| crystal | space group | theory | calculated GLLB-SC band gap [eV] |
|---|---|---|---|
| rhombohedral O₉Sc₄Sr₃ | R3, no. 146 | GLLB-SC | 7.13 |
| monoclinic NaNbS₆ | Cc, no. 9 | GLLB-SC | 2.64 |